Computed values

LaRh2P2 (space group P4/nmm); r2SCAN (remark: metallic, and in good metals electrons carry most of the heat); electronic thermal conductivity by Wiedemann Franz at 300 K: 13.00 W/(m K); Debye mean of the sound speeds: 3.40 km/s; highest sound speed in any direction: 5.86 km/s; lowest sound speed in any direction: 2.81 km/s; acoustic impedance of a polycrystal: 45.5 MRayl; least lattice thermal conductivity at 300 K by Cahill's model: 0.88 W/(m K)
Ge3Te4 (space group R-3m, no. 166); r²SCAN+D4 (remark: without scattering by electrons; metallic, and in good metals electrons carry most of the heat; the lattice part leaves out scattering by electrons, so may be too high); electronic thermal conductivity by Wiedemann Franz at 300 K (r2SCAN): 10.00 W/(m K); lattice thermal conductivity along a at 300 K by the Boltzmann equation in r2SCAN: 2.30 W/(m K); lattice thermal conductivity along b at 300 K by the Boltzmann equation in r2SCAN: 2.30 W/(m K); lattice thermal conductivity along c at 300 K by the Boltzmann equation in r2SCAN: 0.49 W/(m K); mean lattice thermal conductivity with one isotope of each element at 300 K by the Boltzmann equation in r2SCAN: 1.71 W/(m K); lattice thermal conductivity in r2SCAN with dispersion forces at 300 K in the best direction: 2.3 W/(m K)
ZrTe4 (space group P4/mcc); Boltzmann equation in r²SCAN (remark: without scattering by electrons; metallic, and in good metals electrons carry most of the heat; the lattice part leaves out scattering by electrons, so may be too high); electronic thermal conductivity by Wiedemann Franz at 300 K (r2SCAN): 8.10 W/(m K); ratio of the best direction's lattice thermal conductivity to the worst's at 300 K by the Boltzmann equation in r2SCAN: 1.62; lattice thermal conductivity in r2SCAN at 300 K in the worst direction: 3.28 W/(m K); mean lattice thermal conductivity at 300 K by the Boltzmann equation in r2SCAN: 3.96 W/(m K)
yttrium indium nitride (Y4InN3) (space group P63/mmc, no. 194); Boltzmann equation in r²SCAN (remark: without scattering by electrons; metallic, and in good metals electrons carry most of the heat; the lattice part leaves out scattering by electrons, so may be too high); electronic thermal conductivity by Wiedemann Franz at 300 K (r2SCAN): 25.00 W/(m K); ratio of the best direction's lattice thermal conductivity to the worst's at 300 K by the Boltzmann equation in r2SCAN: 2.26; lattice thermal conductivity in its worst direction at 300 K by the Boltzmann equation in r2SCAN: 3.46 W/(m K); mean lattice thermal conductivity in r2SCAN at 300 K: 6.37 W/(m K)
Ge5Te6 (space group R-3m); Boltzmann equation in the hybrid HSE06+D3 (remark: without scattering by electrons; metallic, and in good metals electrons carry most of the heat; the lattice part leaves out scattering by electrons, so may be too high); electronic thermal conductivity by Wiedemann Franz at 300 K (r2SCAN): 6.90 W/(m K); mean lattice thermal conductivity in HSE06 at 300 K: 2.95 W/(m K)
LaSnO (space group P4/nmm); Boltzmann equation in r²SCAN (remark: without scattering by electrons; metallic, and in good metals electrons carry most of the heat; the lattice part leaves out scattering by electrons, so may be too high); electronic thermal conductivity by Wiedemann Franz at 300 K (r2SCAN): 16.00 W/(m K); ratio of the best direction's lattice thermal conductivity to the worst's at 300 K by the Boltzmann equation in r2SCAN: 4.39; lattice thermal conductivity in its worst direction at 300 K by the Boltzmann equation in r2SCAN: 0.86 W/(m K); mean lattice thermal conductivity at 300 K by the Boltzmann equation in r2SCAN: 2.81 W/(m K)
hafnium telluride (HfTe4) (space group P4/mcc, no. 124); r2SCAN (remark: without scattering by electrons; metallic, and in good metals electrons carry most of the heat; the lattice part leaves out scattering by electrons, so may be too high); electronic thermal conductivity by Wiedemann Franz at 300 K: 9.30 W/(m K); lattice thermal conductivity along a at 300 K by the Boltzmann equation in r2SCAN: 2.46 W/(m K); lattice thermal conductivity along b at 300 K by the Boltzmann equation in r2SCAN: 2.46 W/(m K); lattice thermal conductivity along c at 300 K by the Boltzmann equation in r2SCAN: 4.00 W/(m K); mean lattice thermal conductivity with one isotope of each element at 300 K by the Boltzmann equation in r2SCAN: 3.00 W/(m K); lattice thermal conductivity in its best direction at 300 K by the Boltzmann equation in r2SCAN: 4.00 W/(m K)
bismuth copper selenide (BiCu3Se4) (space group I-42m, no. 121); Boltzmann equation in r²SCAN+rVV10 (remark: without scattering by electrons; metallic, and in good metals electrons carry most of the heat; the lattice part leaves out scattering by electrons, so may be too high); electronic thermal conductivity by Wiedemann Franz at 300 K (r2SCAN): 11.00 W/(m K); ratio of the best direction's lattice thermal conductivity to the worst's at 300 K by the Boltzmann equation in r2SCAN: 1.43; lattice thermal conductivity in its worst direction at 300 K by the Boltzmann equation in r2SCAN: 1.69 W/(m K); mean lattice thermal conductivity in r2SCAN with dispersion forces at 300 K: 2.2 W/(m K)
AsCuGeTe (space group R3m, no. 160); Boltzmann equation in r²SCAN (remark: without scattering by electrons; metallic, and in good metals electrons carry most of the heat; the lattice part leaves out scattering by electrons, so may be too high); electronic thermal conductivity by Wiedemann Franz at 300 K (r2SCAN): 15.00 W/(m K); ratio of the best direction's lattice thermal conductivity to the worst's at 300 K by the Boltzmann equation in r2SCAN: 1.05; lattice thermal conductivity in r2SCAN at 300 K in the worst direction: 12.3 W/(m K); mean lattice thermal conductivity at 300 K by the Boltzmann equation in r2SCAN: 12.74 W/(m K)
scandium indium nitride (Sc3InN2) (space group P63/mmc, no. 194); HSE06 (remark: without scattering by electrons; metallic, and in good metals electrons carry most of the heat; the lattice part leaves out scattering by electrons, so may be too high); electronic thermal conductivity by Wiedemann Franz at 300 K (r2SCAN): 41.00 W/(m K); lattice thermal conductivity along a at 300 K by the Boltzmann equation in HSE06: 16.89 W/(m K); lattice thermal conductivity along b at 300 K by the Boltzmann equation in HSE06: 16.89 W/(m K); lattice thermal conductivity along c at 300 K by the Boltzmann equation in HSE06: 7.75 W/(m K); mean lattice thermal conductivity with one isotope of each element at 300 K by the Boltzmann equation in HSE06: 13.86 W/(m K); lattice thermal conductivity in its best direction at 300 K by the Boltzmann equation in HSE06: 16.89 W/(m K)
Mg3GaN (space group Pm-3m); Boltzmann equation in r²SCAN (remark: without scattering by electrons; metallic, and in good metals electrons carry most of the heat; the lattice part leaves out scattering by electrons, so may be too high); electronic thermal conductivity by Wiedemann Franz at 300 K (r2SCAN): 55.00 W/(m K); ratio of the best direction's lattice thermal conductivity to the worst's at 300 K by the Boltzmann equation in r2SCAN: 1.00; lattice thermal conductivity in r2SCAN at 300 K in the worst direction: 7.90 W/(m K); mean lattice thermal conductivity at 300 K by the Boltzmann equation in r2SCAN: 7.93 W/(m K)
AlHf2N MAX phase; Boltzmann equation in r²SCAN (remark: without scattering by electrons; metallic, and in good metals electrons carry most of the heat; the lattice part leaves out scattering by electrons, so may be too high); electronic thermal conductivity by Wiedemann Franz at 300 K (r2SCAN): 40.00 W/(m K); ratio of the best direction's lattice thermal conductivity to the worst's at 300 K by the Boltzmann equation in r2SCAN: 1.73; lattice thermal conductivity in its worst direction at 300 K by the Boltzmann equation in r2SCAN: 16.17 W/(m K); mean lattice thermal conductivity in r2SCAN at 300 K: 24.09 W/(m K)